crystal  space group  case  method  min. optical phonon freq. at Γ (imag. as negative) [1/cm]
nickel disilicide  Fm-3m  +4.5% shear, axes [001] and [110]  GFN1-xTB (tight binding)  157.4
V2WCN2  P3m1  -  PBEsol  188.1